Calculations on the reaction CHCCCHCHO* + O* → CHCCCHCO* + OH* on Ir(100) with harmonic transition-state theory on optB88-vdW//rev-vdW-DF2 (remark: the same calculation in rev-vdW-DF2 missed its lab check on barriers) yield a log10 of the forward rate coefficient in s⁻¹ per surface site at 200 °C, for unit coverages of the reactants of 1.9, a log10 of the forward rate coefficient in s⁻¹ per surface site at 300 °C, for unit coverages of the reactants of 3.8 and a log10 of the forward rate coefficient in s⁻¹ per surface site at 400 °C, for unit coverages of the reactants of 5.2.
With harmonic transition-state theory on optB88-vdW//rev-vdW-DF2, we obtain for the reaction Ru(cod)(CO)3* → Ru(CO)3* + cod* on Ru(0001) precovered with 7.5 CO per nm² (1.59 nm² cell, cod: 1,5-cyclooctadiene) (remark: the same calculation in rev-vdW-DF2 missed its lab check on clean surfaces' barriers; a ligand is bound by another atom than usual; only an estimate, as no saddle converged; may be too fast, as any rise to the separated fragments isn't counted) a log10 k_fwd (s⁻¹) at 200 °C of -13.1, a log10 k_fwd (s⁻¹) at 300 °C of -8.6 and a log10 k_fwd (s⁻¹) at 400 °C of -5.4.
Calculations on the loss of one F atom from adsorbed PtF₃ to the Pt(111) surface, leaving PtF₂* and F* with harmonic transition-state theory on optB88-vdW//rev-vdW-DF2 (remark: the same calculation in rev-vdW-DF2 missed its lab check on barriers) yield a log10 k_fwd (s⁻¹) at 200 °C of 3.2, a log10 k_fwd (s⁻¹) at 300 °C of 4.8, a log10 k_fwd (s⁻¹) at 400 °C of 6.0 and a log10 k_b (s⁻¹ per site, unit coverages) at 300 °C of 7.3.
With harmonic transition-state theory on rev-vdW-DF2, we obtain for the loss of one Cl atom from adsorbed RhCl₂ to the Rh(100) surface, leaving RhCl* and Cl* (remark: this method missed its lab check on barriers) a log10 k_fwd (s⁻¹) at 200 °C of 11.0, a log10 k_fwd (s⁻¹) at 300 °C of 11.3, a log10 k_fwd (s⁻¹) at 400 °C of 11.6 and a log10 k_b (s⁻¹ per site, unit coverages) at 300 °C of 8.8.
Calculations on PH₃* → PH₂* + H* on the Al-terminated NiAl(100) surface with harmonic transition-state theory on RPBE//rev-vdW-DF2 yield a log10 k_fwd (s⁻¹) at 200 °C of 9.2, a log10 k_fwd (s⁻¹) at 300 °C of 9.7, a log10 k_fwd (s⁻¹) at 400 °C of 10.1, a log10 k_b (s⁻¹ per site, unit coverages) at 300 °C of 0.1 and a log10 of the reaction probability per incident gas molecule at 300 °C of -2.0.
With harmonic transition-state theory on RPBE//rev-vdW-DF2, we obtain for the reaction O2* → 2 O* on Si/Ti-terminated C54-TiSi2(131) (axes a < b < c) (remark: it probably has a faster way to split; no saddle, as the path falls straight to the products) a log10 k_fwd (s⁻¹) at 200 °C of 12.9, a log10 k_fwd (s⁻¹) at 300 °C of 13.0, a log10 k_fwd (s⁻¹) at 400 °C of 13.1, a log10 k_b (s⁻¹ per site, unit coverages) at 300 °C of -32.0 and a log10 of the reaction probability per incident gas molecule at 300 °C of 0.0.
With harmonic transition-state theory on r2SCAN+rVV10//rev-vdW-DF2, we obtain for the HCN* → CH* + N* step on Al-terminated D0₂₃-ZrAl₃(110) (remark: the same calculation in rev-vdW-DF2 missed its lab check on barriers) a log10 k_fwd (s⁻¹) at 200 °C of 7.3, a log10 k_fwd (s⁻¹) at 300 °C of 8.3, a log10 k_fwd (s⁻¹) at 400 °C of 9.0, a log10 k_b (s⁻¹ per site, unit coverages) at 300 °C of -2.6 and a log10 of the reaction probability per incident gas molecule at 300 °C of 0.0.
Calculations on the reaction Ru(acac)2(CO)2* → Ru(acac)(CO)2* + acac* on Al-terminated RuAl(100) precovered with 14.9 Al per nm² (1.61 nm² cell, acac: acetylacetonate) with harmonic transition-state theory on RPBE//rev-vdW-DF2 (remark: the program warned about an electronic state; an adsorbed state may be short-lived; the layer is metastable; DFT didn't follow the whole path; may be too fast, as any rise to the separated fragments isn't counted; the reactant is unbound in this method, so this means little) yield a log10 k_fwd (s⁻¹) at 200 °C of 11.2, a log10 k_fwd (s⁻¹) at 300 °C of 11.5 and a log10 k_fwd (s⁻¹) at 400 °C of 11.8.
With harmonic transition-state theory on optB88-vdW//rev-vdW-DF2, we obtain for the elementary step Al(CH₃)₂* → Al(CH₃)* + CH₃* over Al/Cu-terminated η2-CuAl(001) with lattice axes ordered b < c < a (remark: the same calculation in rev-vdW-DF2 missed its lab check on barriers) a log10 k_fwd (s⁻¹) at 200 °C of 10.1, a log10 k_fwd (s⁻¹) at 300 °C of 10.7, a log10 k_fwd (s⁻¹) at 400 °C of 11.1 and a log10 k_b (s⁻¹ per site, unit coverages) at 300 °C of 7.1.
Calculations on the reaction Mo(CH2CHCH2)Cp(CO)2* + H* → MoCp(CO)2* + CH3CHCH2* on Mo(321) precovered with 10.8 H per nm² (surface cell area 1.67 nm²) with harmonic transition-state theory on r2SCAN+rVV10//rev-vdW-DF2 (remark: the same calculation in rev-vdW-DF2 missed its lab check on clean surfaces' barriers; an adsorbate's ring lies on the surface, and has nearly left its metal; the barrier may be too low, as DFT didn't follow the whole path; may be too fast, as any rise to the separated fragments isn't counted) yield a log10 of the forward rate coefficient in s⁻¹ per surface site at 200 °C, for unit coverages of the reactants of 1.6, a log10 of the forward rate coefficient in s⁻¹ per surface site at 300 °C, for unit coverages of the reactants of 3.8 and a log10 of the forward rate coefficient in s⁻¹ per surface site at 400 °C, for unit coverages of the reactants of 5.3.
Calculations on the reaction Cu(hfac)(cod)* → Cu(cod)* + hfac* on Al-terminated θ-CuAl2(001) precovered with 21.9 Cu per nm² (1.83 nm² cell, cod: 1,5-cyclooctadiene, hfac: hexafluoroacetylacetonate) with harmonic transition-state theory on r2SCAN+rVV10//rev-vdW-DF2 (remark: the same calculation in rev-vdW-DF2 missed its lab check on clean surfaces' barriers; the surface itself rearranges; the layer rearranges into a lower form than its reference; an adsorbed state may be short-lived; it may split as it lands; the saddle has no imaginary mode on a rigid slab; counts from the reactant's rearranged layer; the layer is metastable; an earlier saddle may be higher; may be too fast, as any rise to the separated fragments isn't counted) yield a log10 k_fwd (s⁻¹) at 200 °C of 12.3, a log10 k_fwd (s⁻¹) at 300 °C of 12.3 and a log10 k_fwd (s⁻¹) at 400 °C of 12.3.
Calculations on MoOCl₄* dissociation to MoOCl₃* + Cl* on the (112) face of Si-terminated tetragonal MoSi₂ carrying 3.2 N(CH₃)₂ per nm² (surface cell area 1.24 nm²) with harmonic transition-state theory on RPBE//rev-vdW-DF2 (remark: the barrier may be too high, as the path starts above the reactants' lowest state; the surface itself rearranges; may be too fast, as any rise to the separated fragments isn't counted) yield a log10 k_fwd (s⁻¹) at 200 °C of 5.1, a log10 k_fwd (s⁻¹) at 300 °C of 6.2, a log10 k_fwd (s⁻¹) at 400 °C of 7.0 and a base-10 logarithm of the reaction probability per incident gas molecule at 300 °C, if not blocked by the layer of -9.3.
Calculations on the reaction SiH2I2* → SiHI2* + H* on Ni/Si-terminated NiSi(111) precovered with 6.9 Cl per nm² (1.16 nm² cell) with harmonic transition-state theory on RPBE//rev-vdW-DF2 (remark: it may split as it lands; the reactant is unbound in this method, so this means little) yield a log10 k_fwd (s⁻¹) at 200 °C of -4.8, a log10 k_fwd (s⁻¹) at 300 °C of -1.8 and a log10 k_fwd (s⁻¹) at 400 °C of 0.4.
With harmonic transition-state theory on r2SCAN+rVV10//rev-vdW-DF2, we obtain for the surface reaction SiH₃CH₃* → SiH₂CH₃* + H* over Si-terminated CoSi₂(111) with a preadsorbed ethylcyclopentadienyl density of 3.4 per nm² (surface cell area 1.49 nm²) (remark: the same calculation in rev-vdW-DF2 missed its lab check on clean surfaces' barriers; the layer has a lower arrangement that the search missed; the barrier may be too high, as the path starts above the reactants' lowest state) a log10 k_fwd (s⁻¹) at 200 °C of -3.3, a log10 k_fwd (s⁻¹) at 300 °C of -0.8, a log10 k_fwd (s⁻¹) at 400 °C of 1.0 and a base-10 logarithm of the reaction probability per incident gas molecule at 300 °C, if not blocked by the layer of -13.2.